Calculated properties

tetragonal ordered Ba0.25Ca0.75Se (110) in P4/mmm, t_film = 6.1 Å by EV93 => ionization energy 4.0 eV
AgSbS in Pnma, (100) surface, 6.2 Å film by HSE12s+SOC => ionization energy 5.1 eV
cubic GaYF6 (001) in Fm-3m, t_film = 12.2 Å by BLYP => ionization energy 8.1 eV
rhombohedral PtSrO3 (11-20) in R-3, t_film = 11.1 Å by PBEsol => ionization energy 4.6 eV
plumboselite (Pb3SeO5), 2D form, 2-layer slab by HLE16 => ionization energy 6.3 eV
tetragonal MoLu2O6 (101) in I-42m, t_film = 3.9 Å by PBEsol => ionization energy 6.7 eV
trigonal RhLiRb2Br6 (11-20) in P-3m1, t_film = 7.3 Å by r2SCAN => ionization energy 6.0 eV
monoclinic BiMgS2Br (100) in C2/m, t_film = 12.6 Å by vdW-DF-C09 => ionization energy 5.3 eV